{"compound": "AlSi₃C₃N", "space_group": "P3m1", "system": "magnesium incorporated on the aluminum sublattice (MgAl)", "method": "the study of a defect (r²SCAN, against HSE06's band edges, with one trapped carrier's self-interaction removed)", "defect formation energy at mid-gap under the most favorable growth conditions [eV]": 0.41}
{"compound": "Li₄Sc₃Zr₇Ir₈Cu₃Sn₆Sb₄", "space_group": "Pm", "method": "r²SCAN", "computed smallest valence-to-conduction band separation at the same k-point [eV]": 0.70}
{"compound": "Cs₄Sc₃O₆", "space_group": "P3̄1m", "method": "r²SCAN", "remark": "the magnetic order is undecided", "largest atom-resolved magnetic moment [μ_B]": 0.02, "volume magnetization μ0M [T]": 0.04}
{"compound": "CaPbScTaO6", "space_group": "R3", "method": "r²SCAN", "shear modulus [GPa]": 74, "Young modulus [GPa]": 190}
{"compound": "Zr₁₀ON₁₀", "space_group": "P1", "method": "r²SCAN", "ρ_calc [g cm⁻³]": 6.78, "decomposition energy (negative if stable) [meV atom⁻¹]": 58, "cohesive energy (E_coh) [eV per atom]": 7.13, "DOS at EF [per eV per atom]": 0.24}
{"compound": "CsSc₆S₉", "space_group": "P3̄1m", "system": "without spin polarization", "method": "r²SCAN+rVV10", "computed Eg [eV]": 0.00}
{"compound": "Hf₁₅WC₁₆", "space_group": "Im3̄m", "method": "r²SCAN", "magnetic moment [μB/atom]": 0.00}
{"compound": "VNi₁₂CuZn₂", "space_group": "P4/mmm", "system": "(112) slab", "method": "r²SCAN", "work function [eV]": 4.61}